DFT results

We ran ωB97X-D3(BJ) on the gas-phase reaction of ReCl5 with (CH3)3CNH2 to form Re((CH3)3CNH)Cl4 by proton transfer and HCl elimination and found that its Re–Cl interatomic distance for the bond that reacts in the first reactant is 2.29 Å, its Mayer bond order of the reacting Re-Cl bond in the first reactant is 1.04, its Hirshfeld atomic charge on rhenium in reactant 1 is 0.46 e, its second reactant's reacting H–N bond length is 1.02 Å and its Mayer's bond order for the reacting hydrogen-nitrogen bond in the second-listed reactant is 0.99.